Computed values

crystal; system; functional; remark; minimum bond distance r_min(Co–Co) [angstrom]; longest Co-Co bond distance [angstrom]; Co(surface)-Cl(adsorbate) bond distance [angstrom]
clean Co(0001) surface; "surface Co atom (bonded to 9 Co, and to Cl of the adsorbate; 0.1 Å above the adsorbate-free surface's top heavy atom; one of 7 alike) beside the adsorbed product of the step MoOCl4 → MoOCl3* + Cl*, 1.19 nm⁻² coverage"; r2SCAN+rVV10; the product may have lower forms; 2.41; 2.51; 2.43